[AM05] tetragonal Ga2Te5 [I4/m]: atomic volume = 30.6 Å3/atom
[r2SCAN-L] trigonal ordered SnTe0.25S1.75 [P3m1], biaxial ε∥ = -1.5%, (0001) plane: reciprocal of the direction-averaged inverse hole effective mass = 0.540 mₑ
[mTASK] rhombohedral Mo3AsP2 [R32], R32 site ordering, fraction of unlike pairs = 67%: calculated electronic band gap = 0.00 eV
[mTASK] triclinic ICl3 [P-1]: reciprocal of the direction-averaged inverse hole effective mass = 2.598 mₑ
[PET-OMat-S (machine-learned potential)] rhombohedral NiGeO3 [R32], R32 site ordering, fraction of unlike pairs = 75%: atomic volume = 9.9 Å3/atom
[DFT-HSE06] trigonal ordered Si0.5Ge0.5 [P3m1]: calculated Eg^dir = 1.334 eV, reciprocal of the direction-averaged inverse hole effective mass = 0.183 mₑ
[DFT-PBEsol] rhombohedral Co2Cu5Al [R-3m], +1.5% uniaxial strain parallel to [0001]: avg. transverse strain εT = -0.322 %
[r2SCAN+rVV10] monoclinic MnRuCl6 [C2/m]: atomic volume = 22.7 Å3/atom
[PBEsol+DMFT] tetragonal Co2Mn [I4/mcm]: largest lasting magnetic moment of any d shell in the paramagnetic regime = 0.651 μ_B, maximum short-time (τ = 0) d-shell moment = 2.082 μ_B, quasiparticle mass enhancement 1/Z = 2.046
[evGW0@r2SCAN] tetragonal CsAgC2 [P42/mmc]: calculated Eg^dir = 4.455 eV
[PBE0] alpha-B2O3 [P3121], started as P31: calculated electronic band gap = 9.19 eV [experimental value: band gap = 9.0 eV (α, hexagonal)]
[rigid-ion Morse (force field)] orthorhombic BaSr2O3 [Immm], ordered, space group Imm2: total energy with respect to the Immm-ordered phase = 0.000 meV per atom
[DFT-r2SCAN] orthorhombic ordered EuMg0.5Zn0.5Al3 [C222], biaxial ε∥ = +3%, (100) plane: spin polarization near EF = 51.13 %, maximum site-projected spin moment = 6.914 μ_B, E_strain = 15.34 meV per atom, average in-plane stress (tensile positive) = 3.647 GPa
[DFT-r2SCAN] monoclinic NbIr2 [C2/m]: atomic volume = 15.3 Å3/atom
[PET-OMAD-S (machine-learned potential)] tetragonal HfPt2 [I4/mmm]: elastic stiffness coefficient c44 = 72.37 GPa, Poisson's ratio from the Hill-averaged bulk and shear moduli = 0.370
[DFT-PBEsol] cubic Ba2WAlO6 [Fm-3m]: Poisson's ratio from the Hill-averaged bulk and shear moduli = 0.264, aggregate compressional wave velocity VP = 6.341 km/s, vt (polycrystal) = 3.589 km/s, Debye temperature derived from elastic moduli = 514.9 K
[DFT-PBEsol] hexagonal Hf2VB6 [P6/mmm]: elastic stiffness coefficient c33 = 429.2 GPa, elastic stiffness coefficient c44 = 243.9 GPa, Poisson's ratio from the Hill-averaged bulk and shear moduli = 0.167, aggregate compressional wave velocity VP = 7.773 km/s, vt (polycrystal) = 4.915 km/s, Debye temperature derived from elastic moduli = 769.1 K
[DFT-r2SCAN] TiTaO4 [P2/c]: density of electronic states g(E) within roughly 0.4 eV on either side of the Fermi level = 0.286 states/eV per atom, spin polarization near EF = 93.57 %, maximum site-projected spin moment = 0.813 μ_B, total energy with respect to the P21/c-ordered phase = -5.340 meV per atom
[PET-OMAD-S (machine-learned potential)] trigonal MoSn3S2Se6 [P3m1] (remark: doubtful: it includes the strain energy of another functional's geometry): ΔEf = -0.32 eV atom⁻¹
[PBEsol+DMFT] Hf3Co8Cu [R3m]: largest lasting magnetic moment of any d shell in the paramagnetic regime = 0.409 μ_B, maximum short-time (τ = 0) d-shell moment = 1.499 μ_B, quasiparticle mass enhancement 1/Z = 1.592
[DFT (LDA)] tetragonal ordered Ba0.5Sr0.5ZnCl4 [I-4] (remark: doubtful: it includes the strain energy of another functional's geometry): ΔEf = -2.02 eV atom⁻¹
[DFT-HSE06] Ga2Sb2NP3 [P3m1] (remark: doubtful: it includes the strain energy of another functional's geometry): ΔEf = 0.13 eV atom⁻¹
[DFT-HSE06] cubic NbCu7 [Fm-3m] (remark: doubtful): bulk modulus K = 123 GPa
[PBEsol+D3(BJ)] monoclinic PbGeIn2F10 [C2]: reciprocal of the direction-averaged inverse hole effective mass = 3.836 mₑ